Simulation summary

| compound | space group | theory | result |
|---|---|---|---|
| YbAsS | Pnma | r2SCAN | distance between nearest arsenic atoms 2.46 Å; d_NN(Yb–S) 2.74 Å |
| V2Fe2Co2GeSi | P-4m2 | r2SCAN | d_NN(Co–Si) 2.43 Å; d_NN(V–Co) 2.43 Å; d_NN(V–Fe) 2.44 Å; d_NN(Fe–Ge) 2.47 Å |
| MgRuCuGa | F-43m | r2SCAN | d_NN(Mg–Cu) 2.61 Å; d_NN(Mg–Ru) 2.61 Å; d_NN(Ru–Ga) 2.61 Å |
| La4YTe7 | Cm | r²SCAN+rVV10 | d_NN(Y–Te) 3.03 Å; d_NN(La–Te) 3.13 Å |
| Zr5Sn4 | P63/mcm | r2SCAN | d_NN(Zr–Sn) 2.88 Å; distance between nearest zirconium atoms 2.98 Å |
| HfZrCuGe4 | Cmcm | r2SCAN | d_NN(Cu–Ge) 2.45 Å; distance between nearest germanium atoms 2.60 Å; d_NN(Hf–Ge) 2.76 Å; d_NN(Zr–Ge) 2.81 Å |
| La2Rh2Au | P4/mbm | r2SCAN | d_NN(La–Rh) 2.82 Å; d_NN(Rh–Au) 2.95 Å |
| Sc(HPO4)(H2PO4)·H2O | P21/c | r2SCAN | d_NN(H–O) 0.97 Å; d_NN(P–O) 1.50 Å; d_NN(Sc–O) 1.99 Å |
| ScCo12B6 | R-3m | r2SCAN | d_NN(Co–B) 1.99 Å; d_NN(Sc–B) 2.96 Å |
| Tl2VBr5Cl | I4mm | r²SCAN+U+rVV10 | d_NN(V–Cl) 2.24 Å; d_NN(V–Br) 2.41 Å; d_NN(Tl–Br) 3.51 Å |
| KTl2USe4 | P2/m | r²SCAN+rVV10 | d_NN(U–Se) 2.67 Å; d_NN(Tl–Se) 3.15 Å; d_NN(K–Se) 3.17 Å |
| Na4Pa3NbN8 | R-3m | r2SCAN | d_NN(Nb–N) 2.18 Å; d_NN(Pa–N) 2.27 Å; d_NN(Na–N) 2.63 Å |
| C7H4CuNS2 | I-4 | r²SCAN+rVV10 | d_NN(H–C) 1.08 Å; d_NN(N–C) 1.32 Å; distance between nearest carbon atoms 1.38 Å; d_NN(C–S) 1.74 Å; d_NN(N–Cu) 1.98 Å |
| Y6C2O2N | C2/m | r2SCAN | d_NN(Y–N) 2.36 Å; d_NN(Y–C) 2.40 Å; d_NN(Y–O) 2.48 Å |
| ScPd2Sb | I4/mmm | r2SCAN | d_NN(Pd–Sb) 2.88 Å; d_NN(Sc–Pd) 2.88 Å |
| Mg2Ir2P | P4/mbm | r2SCAN | d_NN(Ir–P) 2.29 Å; d_NN(Mg–Ir) 2.68 Å |
| LaYPd4Sn2 | R-3m | r2SCAN | d_NN(Pd–Sn) 2.78 Å; d_NN(Y–Pd) 2.80 Å; d_NN(La–Pd) 3.10 Å |
| CaLa3Rh2Si6 | P6/mmm | r2SCAN | distance between nearest silicon atoms 2.38 Å; d_NN(Rh–Si) 2.39 Å; d_NN(Ca–Si) 3.22 Å; d_NN(La–Rh) 3.23 Å |
| Na3PuI6 | C2 | r²SCAN+rVV10 | d_NN(Pu–I) 3.10 Å; d_NN(Na–I) 3.15 Å |
| CrFe14Ir | Cmmm | r2SCAN | distance between nearest iron atoms 2.44 Å; d_NN(Cr–Fe) 2.51 Å; d_NN(Fe–Ir) 2.51 Å |
| RbPbTbCl6 | P-31c | r²SCAN+rVV10 | d_NN(Tb–Cl) 2.65 Å; d_NN(Pb–Cl) 2.88 Å; d_NN(Rb–Cl) 3.24 Å |
| RbKVSeS2 | C2/m | r²SCAN+rVV10 | d_NN(V–S) 2.14 Å; d_NN(V–Se) 2.29 Å; d_NN(K–S) 3.19 Å; d_NN(Rb–S) 3.36 Å |
| La4MgFe | F-43m | r2SCAN | d_NN(La–Fe) 2.86 Å; distance between nearest magnesium atoms 3.14 Å; d_NN(La–Mg) 3.52 Å |
| Zr2SnP | R3m | r2SCAN | d_NN(Zr–P) 2.56 Å; d_NN(Zr–Sn) 3.05 Å |